| Crystal | Case | Functional | Result |
|---|---|---|---|
| the reactant complex of the gas-phase protolysis ZrCl4 + CH3OH → Zr(CH3O)Cl3 + HCl | singlet | ωB97X-D3(BJ) | Zr-Cl bond length (bond that breaks during the reaction) 2.36 Å; Mayer bond order (MBO) of the Zr–Cl bond cleaved during the reaction 0.98; H-O bond length (bond that breaks during the reaction) 0.97 Å; Mayer bond order (MBO) of the H–O bond cleaved during the reaction 0.94; Zr-O internuclear distance for the bond formed in going from reactants to products 2.32 Å; Mayer bond order for the zirconium–oxygen bond established in the course of the reaction 0.29 |
| gaseous ZrCl(NMe2)⁻ | doublet, anion of: chloro(dimethylamido)zirconium | ωB97X-D3(BJ) | R_Zr–Cl 2.431 Å; R_Zr–N 2.060 Å; Cl–Zr–N interatomic angle 142 ° |
| gaseous ZrCl(NMe2)2 | name: chlorobis(dimethylamido)zirconium | ωB97X-D3(BJ) | R_Zr–Cl 2.392 Å; Zr–N distance (center to ligand) 2.017 Å; Cl–Zr–N interatomic angle 120 °; angle subtended at Zr by two N atoms 120 ° |
| transition state for the gas-phase ligand-exchange reaction ZrCl4 + Si2H6 → ZrHCl3 + SiH3SiH2Cl | on the S = 0 spin surface | ωB97X-D3(BJ) | r_Zr–Cl (breaking bond) 2.57 Å; Mayer bond order (MBO) of the Zr–Cl bond being broken 0.53; r_Si–H (breaking bond) 1.72 Å; Mayer bond order (MBO) of the Si–H bond being broken 0.42; incipient Zr–H bond distance 1.93 Å; forming-bond Zr-H Mayer BO 0.48 |
| gaseous ZrCl3⁺ | singlet, cation of: zirconium trichloride | ωB97X-D3(BJ) | Zr–Cl distance (center to ligand) 2.249 Å; angle subtended at Zr by two Cl atoms 110 ° |
| gaseous ZrCl3(SMe)⁻ | doublet, anion of: trichloro(methanethiolato)zirconium | ωB97X-D3(BJ) | Zr–Cl distance (center to ligand) 2.431 Å; R_Zr–S 2.431 Å; minimum bond angle θ(Cl–Zr–Cl) 103 °; widest Cl–Zr–Cl angle 125 °; minimum Cl-Zr-S angle 102 °; maximum bond angle θ(Cl-Zr-S) 125 ° |
| gaseous ZrCl(NH2)2⁻ | singlet, anion of: diamidochlorozirconium | ωB97X-D3(BJ) | R_Zr–Cl 2.434 Å; Zr–N distance (center to ligand) 2.067 Å; minimum Cl-Zr-N angle 121 °; maximum bond angle θ(Cl-Zr-N) 126 °; angle subtended at Zr by two N atoms 113 ° |
| protonolysis reaction ZrF4(g) + HCl(g) → ZrClF3(g) + HF(g) | - | ωB97X-D3(BJ) | length of the newly formed Zr–Cl bond in the first product 2.34 Å; MBO of the newly formed Zr–Cl bond in product 1 1.04; Hirshfeld partial charge on the Zr atom of the first product 0.96 e; H-F distance (new bond, second product) 0.93 Å; Mayer's bond order for the new hydrogen-fluorine bond in the second-listed product 0.97 |